First-principles data

DFT (r2SCAN) predicts that a Ga atom (bonded to 4 O; 1.89 Å from the defect) at an O vacancy (charge +2; the missing O was bonded to 3 Ga; nearest metals Ga at 1.9 Å, Ga at 2.1 Å, Ga at 2.4 Å, Ga at 3.1 Å and In at 3.3 Å) in non-crystalline In-Ga oxide of metal composition In:Ga = 1:2 (remark: such values missed their lab check; a learned potential made the glass) has a ⁷¹Ga QCC (C_Q) of -15.1 MHz and an EFG tensor asymmetry of 0.74. r2SCAN with semicore states gives a Ga atom (bonded to 4 O at 1.82 to 1.89 Å) (the higher in coupling of 2 such) in amorphous In-Ga-Zn oxide (In:Ga:Zn = 3:2:1) (defect-free, quenched sample 5) (remark: such values missed their lab check; a learned potential made the glass; the sign means little, as η is near 1) a ⁷¹Ga QCC (C_Q) of -11.8 MHz. LAK on r2SCAN geometries gives a Ga atom (bonded to 4 O; 2.73 Å from the defect) at interstitial H (charge -1; as a hydroxyl; nearest metals Ga at 2.4 Å, Ga at 2.5 Å, Ga at 2.7 Å, Ga at 2.7 Å and Ga at 2.8 Å) in amorphous Ga2O3 (remark: such values missed their lab check; a learned potential made the glass; metals trap two of the electrons) a ⁷¹Ga QCC (C_Q) of 24.6 MHz. LAK on r2SCAN geometries predicts that a Ga atom (bonded to 5 O at 1.91 to 2.04 Å) in amorphous mixed oxide of indium, gallium and zinc in the atomic proportions 1:4:1 (sample 3, generated by quenching, no defect introduced) (remark: such values missed their lab check; a learned potential made the glass) has a ⁷¹Ga QCC (C_Q) of 15.4 MHz.